{"compound": "Sr4Ni3PdIn4", "space_group": "Pm", "method": "MGGAC", "density of states within about 0.4 eV of the Fermi energy [states/eV per atom]": 0.609}
{"compound": "Ba5Ga5Sn", "space_group": "P-6m2", "system": "+1.2% biaxial strain in the (0001) plane", "method": "DFT (PBEsol)", "density of states within about 0.4 eV of the Fermi energy [states/eV per atom]": 0.429, "strain energy [meV per atom]": 1.189, "mean in-plane normal stress in the tension-positive convention [GPa]": 0.712}